First-principles data

Crystal, Case, Theory, Remark, Result
"chlorinated α-Al2O3(0001) surface: 5.1 terminal Cl per nm², 5.1 bridging OH per nm²", "reaction O-H* + SiH2Cl2 → O-SiH2Cl* + HCl (first ligand exchange), in-plane supercell area of 1.37 nm²", transition-state theory on HSE06-D3(BJ)//r²SCAN+rVV10, r2SCAN+rVV10 missed its lab check on barriers, "log10 of the rate constant of crossing the barrier in s⁻¹ (from the adsorbed state, 300 °C) -6.5; log10 of the rate constant of crossing the barrier in s⁻¹ (from the adsorbed state, 400 °C) -3.9"
"silylated alpha-cristobalite SiO2 (101) surface, 2.4 O-SiMe3 and 2.4 OH per square nanometer", "etch step (*O)Si(CH3)3 + HF(g) + H2O(g) → (*O)SiF(CH3)2 + CH4(g) + H2O(g) (HF replacing CH3, with H2O as the proton's relay), surface area of 1.63 nm² per cell", transition-state theory on r²SCAN+rVV10, this method missed its lab check on barriers; a higher saddle may lie on the way, "log10 of the rate constant of crossing the barrier in s⁻¹ (from the adsorbed state, 25 °C) -27.7; log10 of the rate constant of crossing the barrier in s⁻¹ (from the adsorbed state, 250 °C) -10.6; log10 of the rate constant of crossing the barrier in s⁻¹ (from the adsorbed state, 600 °C) -1.5"
β-Si3N4(0001) with 6.0 Cl and 6.0 NH per nm², "etch step (*N)2(*NH)SiCl + HF(g) + H2O(g) → (*N)2(*NH)SiF + HCl(g) + H2O(g) (HF replacing Cl, with H2O as the proton's relay), 1.50 nm² cell", transition-state theory on rev-vdW-DF2//r²SCAN+rVV10, r2SCAN+rVV10 missed its lab check on barriers, "log10 of the rate constant of crossing the barrier in s⁻¹ (from the adsorbed state, 25 °C) -10.1; log10 of the rate constant of crossing the barrier in s⁻¹ (from the adsorbed state, 250 °C) -1.2; log10 of the rate constant of crossing the barrier in s⁻¹ (from the adsorbed state, 600 °C) 3.5"
clean Si(001)-2×1 with a single C atom immediately beneath the site, "reaction PH3(g) → PH2* + H* (dissociative adsorption) at the two atoms of one dimer (bare Si and bare Si), A = 2.36 nm² per surface cell", transition-state theory on HSE06-D3(BJ)//r²SCAN+rVV10, r2SCAN+rVV10 missed its lab check on barriers; the adsorbed state is at another site, "log10 of the rate constant of crossing the barrier in s⁻¹ (from the adsorbed state, 400 °C) 7.5"